First-principles data

compound	symmetry	case	functional	result	measured
Ag7Sn	P-6m2	-	r2SCAN+rVV10	calculated density 10.29 g/cm^3; energy relative to competing phases 1 meV atom⁻¹; E$_{coh}$ 3.21 eV atom⁻¹; Fermi-level density of states 0.25 per eV per atom	-
Li2PbGeS4	I-42m	-	r2SCAN	calculated density 4.18 g/cm^3; energy relative to competing phases -14 meV atom⁻¹; E$_{coh}$ 3.66 eV atom⁻¹	density = 4.244 g/cm³ (tetragonal, 173 K, calculated from X-ray cell)
Ga2CrTe4	P-3m1	-	r2SCAN+rVV10	calculated density 5.65 g/cm^3; energy relative to competing phases 43 meV atom⁻¹; E$_{coh}$ 3.21 eV atom⁻¹; Fermi-level density of states 0.35 per eV per atom	-
AsInO$_3$	No. 160	-	r2SCAN	calculated density 5.07 g/cm^3; energy relative to competing phases 39 meV atom⁻¹; E$_{coh}$ 4.28 eV atom⁻¹	-
Li2Rh2C	P4/mmm	-	r2SCAN	calculated density 6.05 g/cm^3; energy relative to competing phases -38 meV atom⁻¹; E$_{coh}$ 4.51 eV atom⁻¹; Fermi-level density of states 0.39 per eV per atom	-
Cd$_4$HgSe$_5$	No. 156	-	r2SCAN+rVV10	calculated density 6.08 g/cm^3; energy relative to competing phases 7 meV atom⁻¹; E$_{coh}$ 2.58 eV atom⁻¹	-
TaFePt2	I4/mmm	-	r2SCAN	calculated density 17.49 g/cm^3; energy relative to competing phases 1 meV atom⁻¹; E$_{coh}$ 6.61 eV atom⁻¹; Fermi-level density of states 0.41 per eV per atom	-
Ba4Zr3O10	I4/mmm	-	r2SCAN	calculated density 6.10 g/cm^3; energy relative to competing phases 0 meV atom⁻¹; E$_{coh}$ 6.66 eV atom⁻¹	-
CsNa5As2	P3m1	-	r2SCAN+rVV10	calculated density 2.76 g/cm^3; energy relative to competing phases 36 meV atom⁻¹; E$_{coh}$ 2.07 eV atom⁻¹	-
AuF$_{24}$La$_4$Na$_4$Rb$_7$	No. 1	spin polarisation off	r2SCAN+U	calculated density 4.24 g/cm^3	-
yttrium orthoaluminate	No. 62	-	r2SCAN+rVV10	calculated density 5.39 g/cm^3; energy relative to competing phases -18 meV atom⁻¹; E$_{coh}$ 7.04 eV atom⁻¹	density = 5.37 g/cm³ (perovskite, single crystal)
Mo$_{15}$O$_{48}$WY$_{16}$	No. 2	-	r2SCAN+U	calculated density 6.40 g/cm^3; energy relative to competing phases 15 meV atom⁻¹	-
Pt32Si16F	P4/mmm	no spin	r2SCAN	calculated density 14.93 g/cm^3; E$_{coh}$ 6.00 eV atom⁻¹; Fermi-level density of states 0.243 per eV per atom	-
C$_9$Hf$_5$Nb$_5$	No. 8	spin polarisation off	r2SCAN	calculated density 10.29 g/cm^3; E$_{coh}$ 7.85 eV atom⁻¹; Fermi-level density of states 0.302 per eV per atom	-
Be$_8$Cd$_7$P$_{32}$PbSn$_{16}$	No. 81	-	HSE06	calculated density 4.53 g/cm^3; energy relative to competing phases 63 meV atom⁻¹	-
Bi$_2$Ca$_3$Te$_6$	No. 166	-	r2SCAN	calculated density 5.71 g/cm^3; energy relative to competing phases 15 meV atom⁻¹; E$_{coh}$ 3.38 eV atom⁻¹	-